LAK on r2SCAN+rVV10 geometries gives 2H-MoSe2 (P63/mmc) with Br on 1.56% of the Se sites (5.0×10²⁰ cm⁻³) (bulk layered crystal, periodic array of neutral dopants, at the undoped r2SCAN+rVV10 lattice, no spin-orbit coupling) (remark: not checked against measurements) an energy shift of the top of the valence band on doping, with the cores of the host atoms lined up of -0.021 eV, a VBM spectral weight of 99 %, a Br character at the top of the valence band of 0.1 %, a conduction-band shift ΔE$_{c}$ relative to the undoped crystal, aligned at the host cores of -0.086 eV, a Bloch character retained by the conduction band edge of 55 % and a Br character of the CBM of 2.8 %.